First-principles data

Calculations on CuAu (101)/La2SiO5 (−101) with r²SCAN+rVV10 with HSE06 band edges yield an electron Schottky barrier of 3.30 eV.